ferroelectric orthorhombic hafnium dioxide, (110) face / DFT (r2SCAN) / surface energy per unit area: 1.76 J/m^2
hexachlorobenzene (perchlorobenzene), (102) face / r²SCAN+rVV10 / surface energy per unit area: 0.13 J/m^2
Co2Be6B (P-62m), (11-21) surface / DFT (r2SCAN) / surface energy per unit area: 1.75 J/m^2
BaIrP (P213), (100) surface / r²SCAN+rVV10 / surface energy per unit area: 1.25 J/m^2
orthorhombic MoNiB2 (#62), (210) face, no spin / DFT (r2SCAN) / surface energy per unit area: 2.52 J/m^2
BeGa2SnAs4 (I-42m), (102) surface / DFT (r2SCAN) / surface energy per unit area: 0.80 J/m^2
cubic TiV2W (#225), (110) face / DFT (r2SCAN) / surface energy per unit area: 2.47 J/m^2
orthorhombic VNiPt2 (#59), (010) face, no spin / DFT (r2SCAN) / surface energy per unit area: 2.11 J/m^2
rhombohedral YBiZrO5 (#160), (10-11) face / r²SCAN+rVV10 / surface energy per unit area: 1.06 J/m^2
monoclinic Sr3Ge2P2 (#11), (20-1) face / r²SCAN+rVV10 / surface energy per unit area: 0.60 J/m^2
cubic Pd16Se7 (#217), (321) face / DFT (r2SCAN) (remark: perhaps lowered by a distortion) / surface energy per unit area: 0.89 J/m^2
triclinic K4Te3S3 (#1), (101) face / r²SCAN+rVV10 / surface energy per unit area: 0.31 J/m^2
HfTiNb4O8N4 (P21), (101) surface / DFT (r2SCAN) / surface energy per unit area: 1.38 J/m^2
orthorhombic lutetium orthoborate (#63), (110) face / DFT (r2SCAN) / surface energy per unit area: 0.82 J/m^2
cubic GdMnCu4 (#216), (110) face / DFT (r2SCAN) / surface energy per unit area: 1.58 J/m^2
Y5GeS4 (I4/m), (001) surface / DFT-PBEsol / surface energy per unit area: 0.73 J/m^2
Sc2PdGa8 (P4/mmm), (101) surface / DFT (r2SCAN) / surface energy per unit area: 1.02 J/m^2
CdZnMo3O8 (P63mc), (10-13) surface / r²SCAN+U (remark: may be polar) / surface energy per unit area: 1.25 J/m^2
orthorhombic Cu3Pt6SiB3S14 (#17), (101) face / DFT-PBEsol (remark: may be polar) / surface energy per unit area: 0.90 J/m^2
CaAu2Ga8 (I4/mmm), (114) surface / DFT-PBEsol / surface energy per unit area: 0.83 J/m^2
TiSi2C3 (R3m), (11-20) surface / DFT (r2SCAN) / surface energy per unit area: 2.59 J/m^2
α-titanium(II) oxide, (20-1) face / DFT (r2SCAN) / surface energy per unit area: 1.39 J/m^2
hexagonal LiScGe (#189), (21-31) face / DFT (r2SCAN) / surface energy per unit area: 1.34 J/m^2
AlSb (Pm-3n), (221) surface / r²SCAN+rVV10 / surface energy per unit area: 0.43 J/m^2